DFT results

formula; space group; case; method; remark; result
zinc-blende InP; F-43m; N on P's site next to a vacancy of P, charge 0, spin 1/2, about C1 symmetry, nucleus: In with 4 P at 2.56 to 2.57 Å, 4.27 Å from the atom with the most spin; DD-PBE0 on HSE06 geometries; this charge is never the stable one; net unpaired spin inside the atomic Voronoi polyhedron 0.014 electrons
HfO2; Pca21; N on O's site next to N on O's site, charge +3, spin 1/2, on the O site with 3 Hf at a mean 2.10 Å and the O site with 4 Hf at a mean 2.18 Å, about C1 symmetry, nucleus: Hf with 6 O at 1.96 to 2.35 Å and 2 N at 2.21 to 2.70 Å, 2.7 Å from the atom with the most spin; PBEsol on HSE06 geometries; the electron may be partly the host's own; net unpaired spin inside the atomic Voronoi polyhedron 0.034 electrons
rutile SnO2; -; niobium–zinc defect pair (Nb_Sn–Zn_Sn), charge 0, spin 1/2, about Cs symmetry, nucleus: Sn with 6 O at 2.05 to 2.07 Å, 4.8 Å from the atom with the most spin, mean of 2 alike; PBEsol on HSE06 geometries; -; net unpaired spin inside the atomic Voronoi polyhedron -0.001 electrons
α-Ge; -; substitutional copper, at the measured lattice, charge -1, spin 1, about C3v symmetry, nucleus: Ge with 4 Ge at 2.45 to 2.46 Å, 3.96 Å from the atom with the most spin, mean of 6 alike; r2SCAN on HSE06 geometries; "the ground state is unsure; probably depends on the cell's size; sensitive to the k-mesh"; net unpaired spin inside the atomic Voronoi polyhedron 0.040 electrons
α-Al2O3; R-3c, No. 167; substitutional palladium on the aluminum site, charge 0, spin 1/2, about C1 symmetry, nucleus: Pd with 6 O at 1.98 to 2.14 Å, part of the defect and with the most spin; DD-PBE0 on HSE06 geometries; -; net unpaired spin inside the atomic Voronoi polyhedron 0.636 electrons
cubic Y2O3; Ia-3; Al on Y's site next to Al on Y's site, charge -1, spin 1/2, on the Y site with 6 O at a mean 2.28 Å and the Y site with 6 O at a mean 2.28 Å, about C1 symmetry, nucleus: Y with 6 O at 2.23 to 2.39 Å, 3.76 Å from the atom with the most spin; r2SCAN on HSE06 geometries; -; net unpaired spin inside the atomic Voronoi polyhedron 0.176 electrons
HfZrO4; Pc, No. 7; gallium–vacancy defect pair (Ga_Hf–V_O), polar orthorhombic phase, Hf and Zr in alternate (001) planes, charge +2, spin 1/2, on the O site with 2 Hf and 1 Zr at a mean 2.11 Å, about C1 symmetry, nucleus: Ga with 5 O at 1.88 to 2.12 Å, part of the defect, 2.01 Å from the atom with the most spin; HSE06; -; "net unpaired spin inside the atomic Voronoi polyhedron -0.009 electrons; s-orbital spin population in the atom's PAW sphere -0.004 electrons; PAW-sphere p spin population of the atom -0.008 electrons; d-orbital spin population in the atom's PAW sphere -0.001 electrons"
zircon-type ZrSiO4; -; substitutional aluminum on the silicon site, charge 0, spin 1/2, about Cs symmetry, nucleus: Zr with 8 O at 2.07 to 2.30 Å, 2.22 Å from the atom with the most spin; r2SCAN on HSE06 geometries; a lower, rearranged state exists; net unpaired spin inside the atomic Voronoi polyhedron -0.012 electrons
zircon-type HfSiO4; -; fluorine–silicon defect pair (F_O–Si_Hf), charge 0, spin 1/2, about C1 symmetry, nucleus: Si with 3 O at 1.70 to 1.75 Å, part of the defect and with the most spin; DD-PBE0 on HSE06 geometries; -; net unpaired spin inside the atomic Voronoi polyhedron 0.626 electrons
rutile TiO2; P42/mnm; Al on Ti's site next to F on O's site, charge -1, spin 1/2, about C1 symmetry, nucleus: Ti with 6 O at 1.92 to 2.00 Å, 3.57 Å from the atom with the most spin, mean of 2 alike; r2SCAN on HSE06 geometries; -; net unpaired spin inside the atomic Voronoi polyhedron 0.027 electrons
zinc-blende GaP; F-43m, No. 216; substitutional chromium on the gallium site, charge 0, spin 3/2, about C3v symmetry, nucleus: P with 3 Ga at 2.35 Å and 1 Cr at 2.38 Å, 2.38 Å from the atom with the most spin; HSE06; -; "net unpaired spin inside the atomic Voronoi polyhedron 0.001 electrons; s-orbital spin population in the atom's PAW sphere -0.002 electrons; PAW-sphere p spin population of the atom -0.028 electrons; d-orbital spin population in the atom's PAW sphere 0.006 electrons"
antiferrodistortive SrTiO3; -; substitutional chromium on the titanium site, charge +1, spin 1/2, about C1 symmetry, nucleus: Cr with 6 O at 1.75 to 2.11 Å, part of the defect and with the most spin; r2SCAN on HSE06 geometries; some of the distortion may be the host's own; net unpaired spin inside the atomic Voronoi polyhedron 1.008 electrons